DFT results

Formula  Space group  Method  Remark  Result
MgAg<sub>2</sub>SiTe<sub>4</sub>  I-42m  WC  doubtful: it includes the strain energy of another functional's geometry  energy of formation -0.19 eV per atom
ZrNbAs<sub>2</sub>  P6<sub>3</sub>mc  PBEsol  -  computed band gap 0.00 eV